Simulation summary

We ran binary-encounter-Bethe (BEB) theory on G0W0 levels//ωB97X-D3(BJ) on gaseous InF3(NCMe) (name: (acetonitrile)trifluoroindium) (remark: not checked against measurements) and found that its electron energy at the peak of the ionization cross section is 102 eV.

We ran PBEsol (partly with r2SCAN force constants) + T-matrix and Boltzmann transport on W on Ga's site in ZnInGaO4 in R3m (ordered model, charge +3, no free-carrier scattering, 1e20 defects/cm³) (remark: the same calculation in r2SCAN missed its lab check on dopants that give free carriers; the defect's scattering is probably a little low; the real, disordered material conducts heat much less well) and found that its mean phonon-defect scattering rate (2 THz) is 38 ns⁻¹.

When an ordered monolayer of the phosphonic acid C10H6F17O3P (R-PO(OH)2 → RPO3H* + ½ H2, R = 1H,1H,2H,2H-perfluorodecyl) on bare WC(0001), ending in W is calculated with rev-vdW-DF2 (remark: not checked against measurements; a small difference, which magnifies errors), the reaction energy per added molecule (on going from 2.28 to 2.73 per nm², negative if favourable) is -3.7 eV and the reaction energy per added molecule (on going from 2.73 to 3.42 per nm², negative if favourable) is -3.7 eV.

We ran r2SCAN+rVV10 on the reaction B-O-H* + SiH3(NiPr2) → B-O-SiH3* + HNiPr2 (next cycle's ligand exchange; following O-H* + BCl3 → O-BCl2* + HCl and then O-BCl2* + H2O → O-BCl(OH)* + HCl and then O-BCl(OH)* + H2O → O-B(OH)2* + HCl; the grafted B is bonded to one O of the surface) on α-cristobalite SiO$_{2}$(101) at a hydroxyl coverage of 4.9 nm⁻² (one OH per silanol Si) (1.63 nm² surface cell) and found that its change in the cell's outward dipole (after the step, with any gaseous product gone, from the surface before the step) is -0.01 e Å.

We ran r2SCAN ΔSCF on r2SCAN+rVV10 geometries on a C atom (in C5H7O2; bonded to O and 2 C; one of 2 alike) of reacted acetylacetone (enol) (split into C5H7O2 (on In) and H (on O)) on clean In$_{2}$O$_{3}$(111) (bixbyite, space group Ia-3) (areal coverage of 0.56 per square nanometer) (remark: not checked against measurements; other products may be lower; less sure, as electrons probably drifted into a level that the hole pulls down) and found that its core-level C 1s binding-energy shift (relative to C bonded to O and 2 C in gaseous Hacac, C-O 1.25 Å, C-C 1.43 to 1.50 Å) is -0.62 eV and its final-state (screening) part of the C 1s shift (relative to C bonded to O and 2 C in gaseous Hacac, C-O 1.25 Å, C-C 1.43 to 1.50 Å) is -1.53 eV.

We ran r2SCAN meta-GGA on an In atom (neighbours O at 2.04, 2.06, 2.20, 2.25, 2.43 and 2.45 Å; nearest metal Zn at 2.94 Å; 5.48 Å from the defect) at an O vacancy with one H 4.0 Å away (charge 0; as H on metal; the missing O was bonded to 3 In and 1 Ga; the metals nearest to the vacant site are In at 1.8 Å, In at 1.9 Å, In at 2.5 Å, In at 3.3 Å and In at 3.4 Å) in amorphous In-Ga-Zn oxide (In:Ga:Zn = 4:1:1) (remark: not checked against measurements; a learned potential made the glass; it may ionize in a larger cell; this method's Ga and In couplings were 30 to 70% too small in two measured radicals; the isotropic part lacks core polarization; this form is never the stable one in HSE06) and found that its isotropic ¹¹⁵In hyperfine coupling is 58.5 MHz, its principal ¹¹⁵In hyperfine value (smallest in size) is 56.7 MHz, its principal ¹¹⁵In hyperfine value (middle in size) is 57.1 MHz and its principal ¹¹⁵In hyperfine value (largest in size) is 61.7 MHz.

When a neutral N atom on Si's site in clean Si(001)-2×1, with its top layer of Ge (2.36 nm² cell) is calculated with RPBE//r2SCAN+rVV10 (remark: r2SCAN+rVV10 missed its lab check; includes a rearrangement of the surface), the segregation energy from the ninth atomic layer to the second atomic layer (negative if favourable) is -1.06 eV, the segregation energy from the ninth atomic layer to the third atomic layer (between the dimer rows) (negative if favourable) is -0.15 eV, the segregation energy from the ninth atomic layer to the third atomic layer (under a dimer row) (negative if favourable) is -1.10 eV, the segregation energy from the ninth atomic layer to the fourth atomic layer (between the dimer rows) (negative if favourable) is -0.16 eV, the segregation energy from the ninth atomic layer to the fourth atomic layer (under a dimer row) (negative if favourable) is -1.11 eV and the segregation energy from the ninth atomic layer to the sixth atomic layer (negative if favourable) is -0.05 eV.

We ran PBE0-D3(BJ)/SMD//B3LYP-D4 with no outer waters on the conversion of [ReO$_{3}$(OH)(H$_{2}$O)] to [ReO$_{2}$(C$_{6}$H$_{6}$O$_{7}$)(OH)(H$_{2}$O)] in water with uptake of C$_{6}$H$_{8}$O$_{7}$ and release of H$_{2}$O (ligand, in any protonation state: citrate) (remark: not checked against measurements, and ωB97M-V/SMD's mean absolute error on binding constants is 9.3 log units) and found that its log10 of the equilibrium constant at 25 °C is -1.9.